Computed values

| Compound | Space group | Case | Method | Remark | Mean absolute local magnetic moment [μ_B] | max. abs. site magnetic moment [μ_B] |
|---|---|---|---|---|---|---|
| Co₂Si | #62 | random vacancies on the Co sublattice, 5% of Co sites or 3.1 defects per 100 total sites, initial magnetic moments parallel | r2SCAN on PBEsol geometries | any ferromagnetism of this host is weak, and may not be real; this functional tends to overestimate metals' moments | 0.51 | 1.13 |